Simulation summary

We ran PBEsol on HSE06 geometries on a missing As atom (VAs) in cubic GaAs (charge 0, spin 1/2, about Cs symmetry, nucleus: As with 4 Ga at 2.45 to 2.46 Å, 6.28 Å from the atom with the most spin, mean of 2 alike) (remark: this charge is never the stable one; rough, as it's sensitive to the k-mesh) and found that its arsenic-75 quadrupolar coupling constant CQ is 9.09 MHz.